1. Zr2Zn2GaAl [P-6m2, #187]: DFT-PBEsol softest optical mode frequency at q = 0 (negative if unstable) 63.46 cm^-1
2. Au2Ga2Sb [P63/mmc, #194]: PET-OMat-S (machine-learned potential) softest optical mode frequency at q = 0 (negative if unstable) 22.42 cm^-1
3. MnFe4 [I4/mmm, #139]: MEAM (force field) softest optical mode frequency at q = 0 (negative if unstable) 162.3 cm^-1
4. CdHg4SSe4 [I-4m2, #119]: DFT-PBEsol softest optical mode frequency at q = 0 (negative if unstable) 19.41 cm^-1
5. PbSbO2I [P21/m]: DFT-PBEsol softest optical mode frequency at q = 0 (negative if unstable) 50.45 cm^-1
6. B5P2AsSb2 [Imm2, #44]: PET-OMAD-S+D3(BJ) (machine-learned potential) softest optical mode frequency at q = 0 (negative if unstable) 96.09 cm^-1
7. CaAlF6 [Fm-3m]: DFT-PBEsol softest optical mode frequency at q = 0 (negative if unstable) 43.22 cm^-1
8. double perovskite La2FeCoO6 [R-3, #148]: PET-OMat-S+D3(BJ) (machine-learned potential) softest optical mode frequency at q = 0 (negative if unstable) 66.07 cm^-1